Compound & Space group & Method & Remark & Formation enthalpy [eV per atom] \\
\hline
CuCdHfSnO6 & R3 & revPBE & doubtful: it includes the strain energy of another functional's geometry & -1.58 \\